First-principles data

zinc-blende GaAs (F-43m), defect pair of oxygen replacing arsenic and beryllium replacing gallium (O_As–Be_Ga), q = -1, S = 1/2, approximate Cs symmetry by HSE (remark: this charge is never the stable one) => integrated spin density summed over all As sites 0.30 electrons, integrated spin density summed over all Be sites 0.01 electrons, integrated spin density summed over all Ga sites 0.60 electrons, integrated spin density summed over all O sites 0.08 electrons
Mo(110) (clean), band of the symmetric Mo-C stretch of C bonded to three Mo and O (one mode per cell) at the reacting site after the step W(CO)6 → W(CO)5* + CO*, A_cell = 1.1 nm² by rev-vdW-DF2 (remark: not checked against measurements; the product may have lower forms) => IR band intensity per simulation cell (electric field along the surface normal) 0.0 km/mol
CuAu-type In0.5Ga0.5As, defect pair of silicon replacing indium and beryllium replacing gallium (Si_In–Be_Ga), In/Ga alternating (001) planes (ordered model, real alloy largely random), q = 0, C1 point symmetry by RPBE at r2SCAN's lattice => mean Be–As distance over 3 neighbors of the defect Be atom in a 64-site cell with one k-point 2.294 Å, mean Si–As distance over 4 neighbors of the defect Si atom in a 64-site cell with one k-point 2.423 Å
rutile SnO2 (P42/mnm), Ca on Sn's site, in its lowest form at each charge by HSE (remark: not checked against measurements) => Ω_rel for q = -2 with EF at the valence-band maximum 12.4 Å3, charge-state -2 relaxation volume, Fermi level pinned to the conduction band edge -5.2 Å3, change in formation energy per unit tensile biaxial strain in the (001) plane for charge state -2 with the Fermi level at the valence band maximum -185 meV/%, strain derivative of the defect formation energy under uniaxial tension along [100], charge state -2, Fermi level at the VBM -39 meV/%
reaction of the HF2⁻ anion with WO2(OH)–OWO2OH (model compound for WO3) that cleaves the W–O linkage in water, +3 explicit H₂O, c(etchant) = 1 mol/L, metal first coordinates the entering group, alternative to the most favorable path found by r2SCAN-D4/SMD//B3LYP-D4 (remark: this method missed its lab check; the metal has fewer neighbors than in many solids, so may react far more easily than its film; the metal may hold too few waters; ωB97M-V's barriers on metals are below measured ones; forms with a further bridge, which can be much lower, were left out) => ΔG‡ at 25 °C (maximum rise in G from the reactants or any prior minimum) 56.6 kJ/mol
4-layer GaSe in the AbbA-BaaB-AbbA-BaaB stacking order, registry given bottom first, anions in caps by rev-vdW-DF2 with spin-orbit coupling (remark: not checked against measurements) => ⟨φ⟩_2 − ⟨φ⟩_1 (layer averages of the electrostatic potential at the atoms, numbered from the lowest layer) 12.1 mV, ⟨φ⟩_3 − ⟨φ⟩_2 (layer averages of the electrostatic potential at the atoms, numbered from the lowest layer) 0.0 mV, ⟨φ⟩_4 − ⟨φ⟩_3 (layer averages of the electrostatic potential at the atoms, numbered from the lowest layer) -12.1 mV
the reaction O2* → 2 O* on Ru(0001) precovered with 9.8 CO per nm², 1.02 nm² cell by harmonic transition-state theory on rev-vdW-DF2 (remark: this method missed its lab check on clean surfaces' barriers) => log10 of the forward rate coefficient in s⁻¹ at 200 °C 12.0, log10 of the forward rate coefficient in s⁻¹ at 300 °C 12.2, log10 of the forward rate coefficient in s⁻¹ at 400 °C 12.3, log10 kb (s⁻¹ per site, unit coverages) at 300 °C -16.0
interstitial hydrogen near the Si3N4/Si(111) heterointerface, Δz = 5.8 Å into Si from interface 1, 2 Si bonded in the +1 state, 1 Si in the -1 state by r²SCAN (remark: one site in one model; the same calculation in HSE06 missed its lab check) => energy of the +1/-1 charge transition level above the valence-band maximum of silicon 0.60 eV
zinc-blende GaP (F-43m), antimony replacing gallium (Sb_Ga), net spin moment: 0 μB for charge +2, 1 μB for charge +1 by HISS (remark: such values missed their lab check) => emission linewidth at 0 K for electron capture by the +2 charge state 0.20 eV, full width at half maximum of the emission band at 0 K for hole capture at charge +1 0.22 eV
gaseous CoCp(chd), name: (1,3-cyclohexadiene)(cyclopentadienyl)cobalt by G0W0@ωB97X-D3(BJ)//ωB97X-D3(BJ) (remark: not checked against measurements) => binding energy of occupied level 25, counted from the highest, with levels of like energy grouped 23.6 eV, binding energy of occupied level 26, counted from the highest, with levels of like energy grouped 26.0 eV, binding energy of occupied level 27, counted from the highest, with levels of like energy grouped 27.0 eV
MgZn3Se4 (P-43m), Zr on Zn's site, an ordered alloy by r²SCAN => closest zirconium–selenium distance, charge state +1 2.62 Å, distance of the Zr atom from the lattice site, charge +1 0.02 Å, closest zirconium–selenium distance, charge state 0 2.68 Å, distance of the Zr atom from the lattice site, charge 0 0.02 Å
GaN(10-10), with one OH on each top Ga and one H on each top N, after adsorbing 2.0 HF per nm², 0.99 nm² cell by r2SCAN+rVV10 (remark: a rebuilt layer, which a real surface needn't reach) => number of broken back bonds per cell 5